According to LDA, Cs8Mg4Sb3AsI4 (space group P1) has a calculated density of 4.117 g/cm3, a mean NN distance of 3.123 angstrom, a unit-cell parameter a of 9.188 angstrom, a b-axis lattice constant of 9.339 angstrom, a length of lattice vector c of 10.61 angstrom and an average distance d_avg from As to the 2 nearest atoms of 2.510 angstrom.